Computed values

compound, symmetry, case, method, result, measured
Pa2PbC, No. 194, -, "phonons alone in PBEsol, at 300 K", mean free path of electrons at 300 K 11.8 nm, -
LiMnBr4, P21/c, -, r²SCAN+U, theoretical least direct gap 0.45 eV, -
Tl5Se3, No. 87, -, DFT-r2SCAN, volume 30 Å³/atom, -
LiBeBO3, No. 9, -, DFT-r2SCAN, density 2.63 g/cm³; energy above competing phases 40 meV/atom; cohesive energy 6.01 eV/atom, -
AcAgBi2, No. 129, -, PBEsol with the coupling to phonons, Sommerfeld coefficient γ 5.81 mJ/(mol K²), -
NiAs-type aluminum phosphide, No. 194, -, DFT-r2SCAN, phonon-limited resistivity at 300 K along the best direction in r2SCAN 24.59 μΩ cm, -
o-diphosphorus pentoxide, -, -, r²SCAN+rVV10, density 2.75 g/cm³; energy above competing phases 14 meV/atom; cohesive energy 5.20 eV/atom, "density 2900 kg/m³ (three-dimensional framework form); P2O5 (hexagonal, R3c): cohesive energy 4.9512 eV per atom (0 K)"
Sn2WO5, No. 19, spin polarization neglected, DFT-r2SCAN, density 6.93 g/cm³; cohesive energy 5.37 eV/atom, -
Sc3Ga5O12, No. 230, -, DFT-r2SCAN, static dielectric constant 21, -
SrCuGe3, No. 107, -, DFT-r2SCAN, phonon-limited resistivity at 300 K 16 μΩ cm, -
PdTlPb, F-43m, -, DFT-PBEsol, volume 24 Å³/atom, -
CsSn2Br5, No. 140, -, "r²SCAN+rVV10, calibrated", isomer shift of ¹¹⁹Sn 3.94 mm/s, -